Calculated properties

We ran HSE06 (partly with r2SCAN force constants) + T-matrix and Boltzmann transport on Co_Ga in wurtzite GaN in P63mc (defects of charge +2 at 1×10²⁰ cm⁻³, no scattering by free electrons or holes, mean over crystal directions) (remark: the same calculation in r2SCAN missed its lab check on dopants that give free carriers; the defect's scattering is probably a little low; the change in the bonds probably reaches beyond the atoms calculated; from a small supercell, whose images affect the defect strongly) and found that its 200 K lattice thermal conductivity is 265 W/m·K, its 400 K lattice thermal conductivity is 117 W/m·K and its 600 K lattice thermal conductivity is 77.6 W/m·K. When N_Se in cubic ZnSe ([defect] = 1×10²⁰ cm⁻³, q = -1, ignoring scattering from mobile carriers) is calculated with r2SCAN + T-matrix and Boltzmann transport (remark: this method missed its lab check on dopants that give free carriers; the defect's scattering is probably a little low), the 200 K lattice thermal conductivity is 21.6 W/m·K, the 400 K lattice thermal conductivity is 10.9 W/m·K and the 600 K lattice thermal conductivity is 7.07 W/m·K. When W_Si in 4H-SiC (4H structure, defect on Si_k with net charge +1 and 1 unpaired electron, carrier scattering not included, 1e20 defects per cm³, mean over crystal directions) is calculated with r2SCAN + T-matrix and Boltzmann transport (remark: this method missed its lab check on dopants that give free carriers; the defect's scattering is probably a little low; leaves out scattering by the defect's spin or reorientation; rough, as its electronic state depends on the k-points), the 200 K lattice thermal conductivity is 163 W/m·K, the 400 K lattice thermal conductivity is 97.3 W/m·K and the 600 K lattice thermal conductivity is 72.6 W/m·K. We ran HSE06 (partly with r2SCAN force constants) + T-matrix and Boltzmann transport on Co_C in cubic diamond (C) (q = -2, S = 3/2, without phonon–carrier scattering, n_def = 1×10²⁰ cm⁻³) (remark: the same calculation in r2SCAN missed its lab check on dopants that give free carriers; leaves out scattering by the defect's spin or reorientation; from a small supercell, whose images affect the defect strongly) and found that its 200 K lattice thermal conductivity is 1100 W/m·K, its 400 K lattice thermal conductivity is 532 W/m·K and its 600 K lattice thermal conductivity is 454 W/m·K. We ran PBEsol (partly with r2SCAN force constants) + T-matrix and Boltzmann transport on C_O in alpha-Ga2O3 (charge state -1, 1 unpaired electron, free-carrier scattering neglected, defect concentration 1×10²⁰ cm⁻³, directionally averaged) (remark: the same calculation in r2SCAN missed its lab check on dopants that give free carriers; the defect's scattering is probably a little low; leaves out scattering by the defect's spin or reorientation; the change in the bonds probably reaches beyond the atoms calculated) and found that its 200 K lattice thermal conductivity is 23.8 W/m·K, its 400 K lattice thermal conductivity is 10.5 W/m·K and its 600 K lattice thermal conductivity is 6.89 W/m·K. We ran r2SCAN + T-matrix and Boltzmann transport on S on Ge's site in zinc-blende GeSi in F-43m (ordered model, neutral, 1e20 defects/cm³) (remark: this method missed its lab check; rough, as its electronic state depends on the k-points; the real, disordered material conducts heat much less well; rough, as a distortion around the defect is nearly unstable; sensitive to a small gap between the defect's levels) and found that its 200 K lattice thermal conductivity is 28.6 W/m·K, its 400 K lattice thermal conductivity is 20.0 W/m·K and its 600 K lattice thermal conductivity is 16.1 W/m·K.